Heusler NbCo2Al, (110) face, 8.3 Å film; HSE12s; theoretical bandgap energy: 0.00 eV